First-principles data

* H₂ adsorption complex on clean Mo(110), coverage 0.89 per nm², reacted: split into 2 × H (on Mo), 1 H-H bond opened: rev-vdW-DF2 (remark: the same calculation in r2SCAN+rVV10 missed its lab check; other products may be lower) reactive adsorption energy from the gas (negative if exothermic) -1.22 eV
* AlFI₂ → AlFI + I (gas phase): B2GP-PLYP-D3(BJ)//ωB97X-D3(BJ) (remark: not checked against measurements) bond dissociation energy D_0 3.38 eV
* amorphous Ta₂O₅ film surface with an areal OH density of 4.7/nm², reaction [C6H6N]* + MoCl5 → Cl* + [C6H6N]MoCl4 at a full inhibitor layer of aniline (bound by aniline + OH* → C6H6N* + H2O; 3.9 per nm²), less one molecule per cell,, A = 1.27 nm² per cell: r²SCAN+rVV10 (remark: an unconfirmed saddle; one patch of a glass that a learned potential made; the slab has a lower form) atoms-in-molecules (AIM) charge of the reacting Ta atom at the transition state 2.94 e, atoms-in-molecules (AIM) charge of the reacting N atom at the transition state -1.33 e, atoms-in-molecules (AIM) charge of the reacting Mo atom at the transition state 1.90 e, atoms-in-molecules (AIM) charge of the reacting Cl atom at the transition state -0.61 e
* SiGe (F-43m) with B on 1.56% of the Ge sites (3.7×10²⁰ cm⁻³), ordered alloy, periodic array of neutral dopants, at the undoped r2SCAN lattice, no spin-orbit coupling: r²SCAN (remark: not checked against measurements) Fermi level position below the valence band maximum of the undoped host at the same hole concentration with a jellium background 0.190 eV
* the coincidence interface of Ru(0001) with Si-terminated 3C-SiC(111), matched at 4:3 surface cells, rotated by 30°, SiC strained by 1.4% and 1.4%: GGA-PBEsol (remark: the same calculation in r2SCAN missed its lab check; an idealized interface; its electronic or magnetic state is unsure) interfacial adhesion energy 4.55 J m-2
* HfO₂ (space group Pca2₁, orthorhombic), Coᵢ migration, path: the lowest for long-range travel along one line, charge +3: GGA-PBEsol (remark: a change of spin could lower the barrier; the supercell may bias an open shell's anisotropy; not checked against measurements) strain derivative of the migration barrier for biaxial strain in the (001) plane (tensile positive) 54 meV/%, strain derivative of the migration barrier for uniaxial stress along [100] (tensile strain positive) 44 meV/%
* an interstitial N2 molecule in amorphous InGaZnO4 of low density (5.53 g/cm³), at a site beside a void where it rests at charge 0 as an N2 molecule, with N bonded to no metal, and N bonded to no metal, Fermi level at the conduction band minimum, against N2 gas: DD-PBE0 (remark: a learned potential made the glass; not checked against measurements; without dispersion; one site in one model) E^f (q = 0) 0.06 eV
* magnesium-doped wurtzite ZnO (50% of cation sites), (0001) film, ε_xx = ε_yy = -1%, single SQS cell (Zn₂₄Mg₂₄O₄₈), single ferroelectric domain: r²SCAN (remark: the same calculation in r2SCAN+rVV10 missed its lab check) clamped-film piezoelectric coefficient d33,f along the film normal 6.32 pm/V